formula  system  method  remark  activation energy of permeation (per atom, from diamond) [eV]
excess carbon atom in a-W64B20N16  in one cell, at the highest saddle of the easiest endless path, with nearby atoms W 1.95, W 1.97, W 2.04, W 2.48 Å away, without zero-point energy  PBEsol on rescaled r2SCAN geometries  not checked against measurements; for H in metallic glasses such barriers are mostly above the measured ones; a learned potential made the glass  2.39